{"formula": "magnesium cadmium zinc sulfide (Mg2CdZn3S6)", "sg": "P3m1", "case": "neutral V(S) (site 2 of 6), 36-atom supercell, referenced to the pure elements", "xc": "LDA", "defect formation enthalpy ΔHf [eV]": 4.18}
{"formula": "WSiC2", "sg": "P3m1", "case": "neutral Li(i), 32-atom supercell, referenced to the pure elements", "xc": "vdW-DF-cx", "remark": "doubtful: it includes the strain energy of another functional's geometry", "defect formation enthalpy ΔHf [eV]": 1.06}
{"formula": "vacancy-ordered double perovskite Cs2MoCl6", "case": "neutral Cs(i), 36-atom supercell, referenced to the pure elements", "xc": "GGA-PBE", "defect formation enthalpy ΔHf [eV]": -1.74}
{"formula": "Sn2GeSiO8", "sg": "Pm", "case": "neutral Sn(Ge), 48-atom supercell, referenced to the pure elements", "xc": "GGA-PBEsol", "defect formation enthalpy ΔHf [eV]": 0.13}
{"formula": "lutetium indium gallium oxide (LuIn2GaO6)", "sg": "R3", "case": "neutral In(Ga), 40-atom supercell, referenced to the pure elements", "xc": "MACE-MPA-0 (machine-learned potential)", "defect formation enthalpy ΔHf [eV]": 0.73}
{"formula": "Sn3SiO8", "sg": "Immm", "case": "neutral V(O) (next to 1 Si and 2 Sn), 36-atom supercell, referenced to the pure elements", "xc": "GGA-PBEsol", "defect formation enthalpy ΔHf [eV]": 3.57}
{"formula": "Mg2SnSiN4", "sg": "I-4", "case": "neutral Si(Sn), 32-atom supercell, referenced to the pure elements", "xc": "GGA-PBE", "defect formation enthalpy ΔHf [eV]": -2.79}
{"formula": "lanthanum iron silicide (LaFeSi)", "sg": "P4/nmm", "case": "neutral V(La), 24-atom supercell, referenced to the pure elements", "xc": "LDA", "remark": "doubtful: it includes the strain energy of another functional's geometry", "defect formation enthalpy ΔHf [eV]": 3.48}
{"formula": "Ta3NbS7Se", "sg": "P3m1", "case": "neutral V(S) (site 6 of 7), 36-atom supercell, referenced to the pure elements", "xc": "LDA", "remark": "doubtful: it includes the strain energy of another functional's geometry", "defect formation enthalpy ΔHf [eV]": 3.07}
{"formula": "Be-Ti-Ni compound BeTiNi2", "sg": "P4/mmm", "case": "neutral Ni(Ti), 32-atom supercell, referenced to the pure elements", "xc": "PET-OMat-S (machine-learned potential)", "defect formation enthalpy ΔHf [eV]": -0.18}
{"formula": "SrAl2Si2", "sg": "P-3m1", "case": "neutral Sr interstitial, 30-atom cell, from the pure elements", "xc": "GGA-PBEsol", "defect formation enthalpy ΔHf [eV]": 1.69}
{"formula": "ScIn2AlO6", "sg": "R3", "case": "neutral In-on-Al antisite, 40-atom cell, from the pure elements", "xc": "MACE-MPA-0 (machine-learned potential)", "defect formation enthalpy ΔHf [eV]": 3.94}